Calculated properties

Task: estimate the r²SCAN result for ordered V3Al0.5Ga0.5 (Pm-3) (using the V6AlSn cell parameters).
Answer: density of states within about 0.2 eV of the Fermi level 1.159 states/eV per atom, spin polarisation near the Fermi level -41.60 % and largest spin moment on one atom 0.493 μB

Q: What does MVS give for W2MoCr (Fm-3m) (using the V2MoCr cell parameters)?
A: The density of states within about 0.2 eV of the Fermi level is 0.393 states/eV per atom, the mean Fermi velocity is 4.441 10⁵ m/s and the largest spin moment on one atom is 0.117 μB.

Q: What does HSE give for Mn2RhB2 (Cmmm) (under +1.5% shear between [010] and [001])?
A: The density of states within about 0.2 eV of the Fermi level is 0.219 states/eV per atom, the spin polarisation near the Fermi level is 36.56 %, the largest spin moment on one atom is 3.775 μB, the energy relative to the unstrained cell is 1.016 meV/atom and the shear stress is 2.027 GPa.

Task: estimate the HSEsol result for AlCu (P6/mmm) (ε_[1-100] = +1.2%, uniaxial).
Answer: density of states within about 0.2 eV of the Fermi level 0.244 states/eV per atom, energy relative to the unstrained cell 0.416 meV/atom and uniaxial stress, positive in tension 1.126 GPa